Simulation summary

According to HISS, B incorporated on the Ga sublattice adjacent to the Ga vacancy in GaN (net spin 1 μB at charge +2 and 0 μB at charge +1, in a metastable form at charge +1) (remark: the same atoms are lower as another defect; the spin is unsure; may be a broken-symmetry spin state; this method missed its lab check) has an ε(2+/+) − E_v of 1.05 eV and an E_c − ε(2+/+) of 3.01 eV. At the DD-r2SCAN level, interstitial W in diamond cubic Si (Fd-3m) (in its lowest form at each charge) shows an ε(+/0) − E_v of 0.32 eV, a pressure coefficient of ε(+1/0) − E_V of -14 meV/GPa and a shift per unit pressure of the (+1/0) trap depth measured from the conduction band edge, E_C − E_T of -3 meV/GPa. In experiments on Si (Fd-3m), the defect level above the valence band is 0.4 eV (for W, donor, probably interstitial). According to DD-r2SCAN, Be on Ga's site in β-Ga2O3 (C2/m) (in its lowest form at each charge) (remark: not checked against measurements) has an acceptor ionization energy (0/-) of 2.01 eV, a pressure coefficient of ε(0/-1) − E_V of -5 meV/GPa and a shift per unit pressure of the (0/-1) trap depth measured from the conduction band edge, E_C − E_T of 50 meV/GPa. According to dielectric-dependent range-separated hybrid r2SCAN, Ru on Pt's site in free-standing monolayer 1T-PtS2 (remark: such values missed their lab check) has an ε(+/0) − E_v of 0.50 eV, a donor ionization energy (+/0) of 2.66 eV, a (+1/0) charge transition level relative to the vacuum level of -6.76 eV, an acceptor ionization energy (0/-) of 1.77 eV, an E_c − ε(0/-) of 1.39 eV and a (0/-1) charge transition level relative to the vacuum level of -5.49 eV. At the HSE06 hybrid DFT level, Sc incorporated on the C sublattice in 3C-SiC (F-43m) (remark: less sure for a partly filled d or f shell; not checked against measurements) shows an ε(3+/2+) − E_v of 0.65 eV, an E_c − ε(3+/2+) of 1.57 eV, an ε(2+/+) − E_v of 1.00 eV and an E_c − ε(2+/+) of 1.23 eV. At the DD-RSH-CAM level, Pd incorporated on the Zr sublattice in ZrO2 (Pca2_1) (remark: less sure for a partly filled d or f shell; the carriers may be the host's own; a charge may not be stable) shows an ε(2+/+) − E_v of 1.33 eV and an E_c − ε(2+/+) of 5.14 eV. According to dielectric-dependent range-separated hybrid r2SCAN, tantalum atom replacing molybdenum next to a missing sulfur atom in a free-standing 2H-MoS2 monolayer (remark: such values missed their lab check) has an ε(+/0) − E_v of 0.13 eV, a donor ionization energy (+/0) of 2.62 eV, a (+1/0) charge transition level relative to the vacuum level of -6.53 eV, an acceptor ionization energy (0/-) of 1.11 eV, an E_c − ε(0/-) of 1.65 eV and a (0/-1) charge transition level relative to the vacuum level of -5.55 eV. According to DD-r2SCAN, S incorporated on the O sublattice in monoclinic HfO2 (on the O site with 3 Hf neighbours at a mean 2.08 Å, net spin 1 μB at charge +5 and 0 μB at charge +4) (remark: it has rearranged away from the named sites; one charge is never the lowest (negative U); the same atoms are lower as another defect; an unsure charge correction; the host itself traps this carrier about as well) has an ε(5+/4+) − E_v of 0.72 eV and an E_c − ε(5+/4+) of 5.86 eV. At the HSE06 hybrid DFT level, Ni on Pb's site in tetragonal PbTiO3 (P4mm) (remark: less sure for a partly filled d or f shell; the host's gap is unsure; this method missed its lab check) shows an ε(+/0) − E_v of 0.43 eV, a donor ionization energy (+/0) of 2.72 eV, an acceptor ionization energy (0/-) of 2.31 eV and an E_c − ε(0/-) of 0.83 eV. At the r2SCAN+rVV10 + SOC level, O2 on P's site in free-standing monolayer phosphorene (remark: such values missed their lab check) shows an ε(+/0) − E_v of -0.31 eV, a donor ionization energy (+/0) of 1.34 eV, a (+1/0) charge transition level relative to the vacuum level of -5.51 eV, an acceptor ionization energy (0/-) of 0.97 eV, an E_c − ε(0/-) of 0.06 eV and a (0/-1) charge transition level relative to the vacuum level of -4.23 eV. At the r2SCAN meta-GGA level, B on a lattice site adjacent to the H interstitial in C (Fd-3m) (in its lowest form at each charge) (remark: the pair may not be bound; one charge would lose its carrier to a band) shows an ε(-/2-) − E_v of 4.45 eV, a pressure coefficient of ε(-1/-2) − E_V of 4 meV/GPa and a shift per unit pressure of the (-1/-2) trap depth measured from the conduction band edge, E_C − E_T of 1 meV/GPa. At the DD-RSH-CAM level, the Cr interstitial in Al2MgO4 spinel (Fd-3m) (remark: a lower state may be missing; less sure for a partly filled d or f shell; the host's gap may be too wide; this method missed its lab check) shows an ε(3+/2+) − E_v of 4.89 eV, an E_c − ε(3+/2+) of 4.35 eV, an ε(2+/+) − E_v of 6.81 eV, an E_c − ε(2+/+) of 2.42 eV, an ε(-/3-) − E_v of 8.84 eV and an E_c − ε(-/3-) of 0.40 eV.